We ran r²SCAN on aluminum orthovanadate (Cmcm) and found that its crystallographic density D_x is 3.652 g/cc, its average nearest-neighbor distance ⟨d_NN⟩ is 1.735 angstrom, its unit-cell parameter a is 5.497 angstrom, its unit-cell parameter b is 8.066 angstrom, its c-axis length is 5.822 angstrom and its average Al-site bond length (6 nearest neighbors) is 1.916 angstrom.

When Ba5Bi2OS (P4/mmm) is calculated with HSE06, the crystallographic density D_x is 5.696 g/cc, the average nearest-neighbor distance ⟨d_NN⟩ is 3.074 angstrom, the unit-cell parameter a is 5.189 angstrom, the c-axis length is 12.48 angstrom and the average S-site bond length (6 nearest neighbors) is 3.453 angstrom.